Calculated properties

Compound  Space group  System  Functional  Remark  Net spin on the atom (in its Voronoi cell) [electrons]
c-silicon  -  silicon self-interstitial neighboring substitutional tin, charge +1, spin 1/2, about Cs symmetry, nucleus: Si with 6 Si at 2.43 to 2.77 Å and 1 Sn at 2.68 Å, part of the defect and with the most spin  r2SCAN on HSE06 geometries  this charge is never the stable one  0.231
monoclinic hafnium oxide  No. 14  oxygen self-interstitial neighboring the oxygen self-interstitial, charge -1, spin 1/2, about C1 symmetry, nucleus: Hf with 8 O at 2.06 to 2.31 Å, 2.09 Å from the atom with the most spin  DD-PBE0 on HSE06 geometries  this charge is never the stable one  -0.015
4H-silicon carbide  -  iron interstitial defect, 4H polytype, charge 0, spin 1, about C3v symmetry, nucleus: Si with 4 C at 1.85 to 2.05 Å and 1 Fe at 2.21 Å, 2.21 Å from the atom with the most spin, mean of 3 alike  r2SCAN on HSE06 geometries  -  0.015
α-quartz SiO2  P3221  vacancy of Si next to interstitial H, charge 0, spin 1/2, about C1 symmetry, nucleus: Si with 4 O at 1.61 to 1.62 Å, 3.11 Å from the atom with the most spin  r2SCAN on HSE06 geometries  -  0.000
beta-silicon nitride  No. 176  iron incorporated on the silicon sublattice, charge +1, spin 5/2, about Cs symmetry, nucleus: Si with 4 N at 1.71 to 1.76 Å, 3.23 Å from the atom with the most spin  PBEsol on HSE06 geometries  a state with opposed spins is lower; not HSE06's ground state; not a gapped ground state in this method  0.012
HfZrO4  Pc  Ge on Hf's site, polar orthorhombic phase, Hf and Zr in alternate (001) planes, charge -1, spin 1/2, about C1 symmetry, nucleus: Ge with 3 O at 1.85 to 1.93 Å, part of the defect and with the most spin  PBEsol on HSE06 geometries  this charge is never the stable one  0.415
monoclinic ZrO2  P21/c  Si on Zr's site, charge +1, spin 1/2, about C1 symmetry, nucleus: Si with 4 O at 1.62 to 1.70 Å, part of the defect, 3.35 Å from the atom with the most spin  PBEsol on HSE06 geometries  -  0.000
zinc blende SiGe  No. 216  copper incorporated on the silicon sublattice, an ordered alloy, charge -2, spin 1/2, about Cs symmetry, nucleus: Si with 4 Ge at 2.41 Å, 2.41 Å from the atom with the most spin, mean of 2 alike  r2SCAN on HSE06 geometries  -  0.030